Q: What does r2SCAN give for ScGaIn2S6 (space group Pm)?
A: The εs is 11.8.

Task: estimate the PBEsol result for LiNbO3-type ZnTiO3 (+0.8% uniaxial strain along [1-100]).
Answer: εs 38.0
When unstrained ZnTiO3 (ilmenite, R-3) is measured, the static permittivity is 21 (ceramic, microwave, about 10 GHz).

Task: estimate the PBEsol result for spinel CdAl2O4 (+1.5% shear strain between [110] and [001]).
Answer: εs 9.6

Task: estimate the PBEsol result for Ag2Hg2P2Se7S (space group P1) (remark: doubtful).
Answer: εs 15.4

Task: estimate the r2SCAN result for GeO2 (space group Pna2_1).
Answer: εs 5.1
Measurements on GeO2 (phase not stated) find a static permittivity of 7.44 (in the basal plane, 298 K, infrared).

Q: What does PBEsol give for Cs2AsOF5 (space group I4mm)?
A: The εs is 5.9.

Q: What does PBEsol give for CsAgC2 (space group P4_2/mmc)?
A: The εs is 6.4.

Q: What does PBEsol give for CsLiTe (space group P-6m2)?
A: The εs is 8.1.

Task: estimate the r2SCAN result for Cs2CdTe2 (space group Ibam) (on the lattice of Fr2CdTe2).
Answer: εs 8.6

Task: estimate the PBEsol result for AgAlSnTe4 (space group I-4) (remark: doubtful).
Answer: εs 15.2

Q: What does PBEsol give for Na2LaBiS4 (space group P2/m) (+1% uniaxial strain along [100])?
A: The εs is 27.7.

Q: What does r²SCAN+D3(BJ) give for LaGaO3 (space group P6_3/mmc)?
A: The εs is 46.8.
When LaGaO3 (phase not stated) is measured, the static permittivity is 26 (single crystal, at 500 GHz).